First-principles data

Formula  System  Functional  Remark  Result
clean (110) facet of W  reaction Zr(NMe2)4 → C8H23N4Zr* + H* (by C-H scission; Zr(NMe2)4 = tetrakis(dimethylamido)zirconium) at a full inhibitor layer of aniline (bound by aniline → C6H6N* + ½ H2; 2.7 per nm²), less one molecule per cell,, 1.48 nm² supercell, gas pressure 10 Pa  transition-state theory on rev-vdW-DF2//r2SCAN+rVV10  not checked against measurements; its electronic state is in doubt; with estimated vibrations  Arrhenius activation energy of the reaction from the adsorbed state at 250 °C 0.44 eV; log10 of the forward rate constant from the adsorbed state (s⁻¹) at 250 °C 3.7
amorphous HfO2 with 6.7 OH/nm²  reaction [C6H6N]* + LaCp3 → C5H5* + [C6H6N]La(C5H5)2 (LaCp3 = tris(cyclopentadienyl)lanthanum) at a full inhibitor layer of aniline (bound by aniline + OH* → C6H6N* + H2O; 4.2 per nm²), 1.19 nm² supercell, gas pressure 10 Pa  transition-state theory on r2SCAN+rVV10  not checked against measurements; one patch of a glass that a learned potential made; with estimated vibrations  kB T² d ln k_des/dT for the gaseous product at 250 °C 1.47 eV; log10(A_des / s⁻¹) for the gaseous product at 250 °C 19.6; log10 of the rate coefficient for desorption of the gaseous product in s⁻¹ at 250 °C 5.5
α-cristobalite SiO2(101) surface with a single-silanol density of 4.9 nm⁻²  tricarbonyl(trimethylenemethane)ruthenium adsorbed, 1.63 nm² supercell, gas pressure 10 Pa  transition-state theory on r2SCAN+rVV10  not checked against measurements  log10 of the fractional coverage of physisorbed or chemisorbed intact molecules in equilibrium with the gas at 250 °C, not counting reactions -7.9
(111)-oriented TiN terminated by a full monolayer of NH instead of the next plane of nitrogen  reaction N-H* + Ru(dmbd)(CO)3 → N-Ru(CO)3(dmbd·H)* (Ru(dmbd)(CO)3 = tricarbonyl(2,3-dimethylbutadiene)ruthenium), 0.93 nm² supercell, gas pressure 10 Pa  transition-state theory on optB88-vdW//r2SCAN+rVV10  r2SCAN+rVV10 missed its lab check on sticking probabilities; a structure isn't fully relaxed; crowded by its periodic images; the path was followed in a higher electronic state; the product can fall back, so it assumes a further step that takes 1 s; with estimated vibrations  log10(net TOF / s⁻¹) at 150 °C, without competing reactions -18.6; log10(net TOF / s⁻¹) at 250 °C, without competing reactions -17.5; log10(net TOF / s⁻¹) at 350 °C, without competing reactions -16.7; log10(net TOF / s⁻¹) at 450 °C, without competing reactions -16.2
clean (0001) facet of Ru  reaction HfCl4 → HfCl3* + Cl* at a full inhibitor layer of p-toluidine (bound by toluidine → C7H8N* + ½ H2; 1.9 per nm²), less one molecule per cell,, 1.57 nm² supercell, gas pressure 10 Pa  transition-state theory on optB88-vdW//r2SCAN+rVV10  not checked against measurements; with estimated vibrations  log10 of the forward rate constant from the adsorbed state (s⁻¹) at 250 °C 12.3